Calculated properties

Formula	Symmetry	Case	Method	Remark	Result
Zr₃C₂N	-	(10-10)-cut slab, approx. thickness: 8 Å, orientation: {211} (parent cubic basis), substitution: O for outermost C	DFT-r2SCAN	-	density of states within about 0.2 eV of the Fermi level 0.438 states/eV per atom
NbNiAs	-	(100) film, about 9 Å thick, with Ge for the outermost As	DFT-HSE06	-	density of states within about 0.2 eV of the Fermi level 0.346 states/eV per atom
LaPt₂Ga	P6₃/mmc, hexagonal	(10-10) face, 15.2 Å thick film	DFT-r2SCAN	-	density of states within about 0.2 eV of the Fermi level 0.488 states/eV per atom
Ta₆RhPt₅	Immm, orthorhombic	(001) face, 5.9 Å thick film	r2SCAN+SOC	-	density of states within about 0.2 eV of the Fermi level 0.727 states/eV per atom
TaMn₂Si	Fm-3m, cubic	(110) face, 8.2 Å thick film	DFT-HSE06	-	density of states within about 0.2 eV of the Fermi level 0.222 states/eV per atom; spin polarisation near the Fermi level -91.23 %; largest spin moment on one atom 3.331 μB
TiW2Mn	-	(110) film, about 9 Å thick, with Nb for the outermost Ti	DFT-r2SCAN	-	density of states within about 0.2 eV of the Fermi level 0.718 states/eV per atom; spin polarisation near the Fermi level -8.11 %; largest spin moment on one atom 2.920 μB
Nb₅S₄	I4/m, tetragonal	(101) face, 12.5 Å thick film	DFT-r2SCAN	-	density of states within about 0.2 eV of the Fermi level 0.540 states/eV per atom
NbRh₂Al	-	(110)-cut slab, approximately 8 Å thick, with Cd on the outermost Al sites	DFT-HSE06	doubtful	density of states within about 0.2 eV of the Fermi level 0.499 states/eV per atom
Ag5Cu	Amm2	(010) surface, 4.2 Å film	HSE12	-	density of states within about 0.2 eV of the Fermi level 0.225 states/eV per atom
MgPt₃	Pm-3m, cubic	(111) face, 11.3 Å thick film	DFT-HSE06	-	density of states within about 0.2 eV of the Fermi level 0.691 states/eV per atom
Sc₅Cu₄Al	P4/mmm, tetragonal	-	DFT-PBEsol	-	density of states within about 0.2 eV of the Fermi level 0.678 states/eV per atom; shear modulus (Hill average) 46.51 GPa; Young's modulus (Hill average) 119.8 GPa; elastic constant C11 139.8 GPa; elastic constant C12 69.32 GPa; elastic constant C13 74.02 GPa
CoCuAl	P2₁/m, monoclinic	-	DFT-r2SCAN	-	density of states within about 0.2 eV of the Fermi level 0.453 states/eV per atom; spin polarisation near the Fermi level -45.49 %; largest spin moment on one atom 1.776 μB
Sc2SbBi	Pbcm	(010) surface, 10.8 Å film	DFT-PBEsol	-	density of states within about 0.2 eV of the Fermi level 0.232 states/eV per atom
TaZn₃	P6₃/mmc, hexagonal	(10-11) face, 9.4 Å thick film	DFT-r2SCAN	-	density of states within about 0.2 eV of the Fermi level 0.576 states/eV per atom
AgCu₂Al	P4mm, tetragonal	(110) face, 10.9 Å thick film	DFT-PBEsol	-	density of states within about 0.2 eV of the Fermi level 0.335 states/eV per atom
Rh2Cu2Zn3	R-3m	(0001) surface, 12.0 Å film	DFT-HSE06	-	density of states within about 0.2 eV of the Fermi level 0.386 states/eV per atom